First-principles data

1. the gas-phase reaction BiMe2(tBu) → BiMe2 + tBu: ωB97M-V//PBE0-D3(BJ) (remark: not checked against measurements) bond dissociation enthalpy, ΔH_298 179.7 kJ/mol, reaction Gibbs energy, ΔrG, at T = 298 K and p = 1 bar 122 kJ/mol, reaction Gibbs energy, ΔrG, at T = 500 K and p = 1 bar 83 kJ/mol, reaction Gibbs energy, ΔrG, at T = 700 K and p = 1 bar 44 kJ/mol
2. gas-phase ion-pair formation e⁻ + AsH2(NMe2) → AsH(NMe2)⁺ + H⁻ + e⁻: ωB97M-V//ωB97X-D3(BJ) (remark: not checked against measurements) thermochemical threshold at 0 K 8.85 eV
3. the gas-phase dissociative ionization e⁻ + Zn(NHMe)2 → Zn(NHMe)⁺ + NHMe + 2 e⁻: ωB97M-V//ωB97X-D3(BJ) (remark: not checked against measurements; a ground state's spin is unsure) thermochemical threshold at 0 K 10.99 eV
4. cubic O3Y2, germanium interstitial, in the lowest form on its migration path: DFT-r2SCAN (remark: not checked against measurements) minimum eigenvalue of the elastic dipole tensor P(q = +4), electron chemical potential at the VBM (positive for a defect that expands the host) 19.1 eV, middle of the three eigenvalues of the elastic dipole P, charge state q = +4, Fermi level pinned at the VBM, P > 0 for expansion 20.8 eV, maximum eigenvalue of the elastic dipole tensor Pij for q = +4 and EF = E_VBM (positive = expansive) 24.0 eV
5. unsupported (111) nanosheet comprising 2 cationic layers of orthorhombic Pca21-Hf0.5Zr0.5O2, polar axis c, Hf and Zr in alternate planes, with 1 × (OH⁻ added on the positive face and H⁺ added on the negative face) per 45 Å² cell: r²SCAN+rVV10 (remark: not checked against measurements; sensitive to the arrangement of H; the k-mesh can miss a band edge) IP of the P+ surface 6.62 eV, ionisation energy at the polarisation's negative face 6.23 eV, χ (P⁺ surface) 2.51 eV, electron affinity (EA) on the face with negative polarisation charge 2.12 eV, calculated VBM–CBM gap (counting any surface states) 4.11 eV
6. gas-phase reaction Al(C2H5)F2 → AlHF2 + C2H4: CCSD(T)//PBE0-D3(BJ) (remark: the same calculation in ωB97M-V missed its lab check on main-group barriers) activation enthalpy at 298 K (one step) 168.7 kJ/mol
7. Sc in place of Al paired with O in place of N at the 180° domain wall on (10-10) in wurtzite AlN, the zigzag inversion boundary IDB*, charge +1, defect at (0.333, 0.667, 0) and (0.333, 0.667, 0.5) of the non-polar parent's cell, one defect per 93 Å² of wall: r²SCAN+rVV10 shortest bond distance around O in the more stable domain 1.93 Å, Bader charge on O in the energetically favoured domain -1.72 e
8. cation-deficient rocksalt AlN with 6.25% Ge and 2.08% compensating vacancies on the cation sublattice, stress-free, one quasi-random Al44Ge3N48 cell: DFT-r2SCAN (remark: the same calculation in r2SCAN+rVV10 missed its lab check) ΔE relative to wurtzite 354.3 meV per formula unit
9. gaseous SeCl(NMe2): PBE0-D3(BJ) d_Se-Cl (central atom-ligand bond) 2.226 Å, d_Se-N (central atom-ligand bond) 1.777 Å, IAO atomic charge at the Se centre 0.41 e, net Bader charge on the Se center 0.69 e
10. Si–Ge bond cleavage in SiH2(GeH3)-GeH3 (SiGe cluster model) by OH⁻ and N(CH3)4⁺ in aqueous solution, 3 further explicit waters, etchant at 1 mol/L, its parts already together, associative path: PBE0-D3(BJ)/SMD//B3LYP-D4 (remark: this method missed its lab check; no saddle was found, so a constrained structure stands in for it) Gibbs free energy change ΔG on going from the separated reactants to the second TS (Si–Ge scission) at 25 °C 36.5 kJ/mol
11. vacant N site near the junction of Si4O5N2 with the (001) surface of Si, 0.1 Å into the amorphous Si4O5N2 from interface 2, at a site bonded to 3 Si: DFT-HSE06 (remark: one site in one model; a metastable level; the defect moves or rebonds away from this site; this method missed its lab check) thermodynamic transition level ε(+1/0) relative to the Si valence band maximum 1.06 eV, E_CBM(Si) − ε(+1/0) 0.07 eV, +1/0 trap level above the valence band edge of amorphous Si4O5N2 3.28 eV, separation between the amorphous Si4O5N2 conduction-band edge and the +1/0 trap level, EC − Et 2.73 eV
12. free pair of neutral helium and iridium atoms, lowest electronic state found, spin-unrestricted: scalar-relativistic r²SCAN Nα − Nβ at R = 0.1 Å 1, Nα − Nβ at R = 0.125 Å 1, Nα − Nβ at R = 0.15 Å 1, Nα − Nβ at R = 0.2 Å 1, Nα − Nβ at R = 0.25 Å 1, Nα − Nβ at R = 0.3 Å 1
13. SiF3CH3* on Ir(111): r²SCAN+rVV10//rev-vdW-DF2 (remark: the same calculation in rev-vdW-DF2 missed its lab check on binding energies) harmonic Gibbs free energy of adsorption at 10 Pa and 200 °C 0.70 eV, harmonic Gibbs free energy of adsorption at 10 Pa and 300 °C 0.92 eV, harmonic Gibbs free energy of adsorption at 10 Pa and 400 °C 1.13 eV
14. aqueous equilibrium [CrO3F]⁻ + HF ⇌ [CrO2F2(OH)]⁻: ωB97M-V/SMD//B3LYP-D4 with 12 explicit outer waters (remark: not checked against measurements, and ωB97M-V/SMD's mean absolute error on binding constants is 1.8 log units) log Keq at 25 °C -12.1, standard reaction Gibbs energy at 25 °C 69.2 kJ/mol
15. bare W(110) surface, MoOCl4 adsorbed on a full inhibitor layer of acetic acid (bound by AcOH → C2H3O2* + ½ H2; 7.4 per nm²), less one molecule per cell,, 1.48 nm² cell: transition-state theory on r²SCAN+rVV10 (remark: not checked against measurements; each molecule is taken to wait as the bound ion; the adsorbed precursor is ionized, so this holds only at about one per cell; with estimated vibrations) molecular desorption activation energy from the local Arrhenius slope at 400 °C 2.35 eV, log10 of the desorption prefactor of the molecularly adsorbed species in s⁻¹ at 400 °C 16.6, log10 k_des (k_des in s⁻¹) for desorption of the intact molecule at 250 °C -6.1, log10 k_des (k_des in s⁻¹) for desorption of the intact molecule at 400 °C -1.0, log10 k_des (k_des in s⁻¹) for desorption of the intact molecule at 550 °C 2.2
16. C solute at the (10-13)[1-210] STGB in hcp Ru, interstitial, 2.25 solute atoms per nm²: DFT-r2SCAN minimum C-Ru distance 2.10 Å, Bader charge of the C solute -0.88 e, expansion normal to the boundary relative to the clean boundary 0.07 Å